Calculated properties

formula & symmetry & case & method & result \\
\hline
ZnGaAlO4 & Imma & -1.2% biaxial strain in the (001) plane & DFT (PBEsol) & longest Ga–neighbour distance in the first coordination sphere 2.012 angstrom; out-of-plane strain normal to (001) 1.368 % \\
InGa2PAs2 & Imm2, orthorhombic & - & DFT (PBEsol) & longest Ga–neighbour distance in the first coordination sphere 2.462 angstrom \\
In4GaSb5 & Imm2 & +1.2% uniaxial strain along [001] & DFT (r2SCAN) & longest Ga–neighbour distance in the first coordination sphere 2.721 angstrom; average lateral strain -0.386 % \\
Ni3Ga2Sb2 & C2/m & -1.5% uniaxial strain along [100] & DFT (PBE) & longest Ga–neighbour distance in the first coordination sphere 2.494 angstrom; average lateral strain 0.386 % \\
ordered Ga0.125Al0.875N & Pmm2, orthorhombic & +1.5% uniaxial strain along [001] & DFT (PBEsol) & longest Ga–neighbour distance in the first coordination sphere 1.949 angstrom; average lateral strain -0.519 % \\
Ga4Al4N5P3 & Pm & -0.75% uniaxial strain along [001] & DFT (PBE) & longest Ga–neighbour distance in the first coordination sphere 2.298 angstrom; average lateral strain 0.229 % \\
ordered Ga0.5Al0.5N & Cm, monoclinic & -1% biaxial strain in the (010) plane & DFT (PBE) & longest Ga–neighbour distance in the first coordination sphere 1.964 angstrom; out-of-plane strain normal to (010) 0.624 % \\
Ga3Al3N5As & Cm, monoclinic & +2% biaxial strain in the (001) plane & DFT (PBE) & longest Ga–neighbour distance in the first coordination sphere 2.083 angstrom; out-of-plane strain normal to (001) -1.535 % \\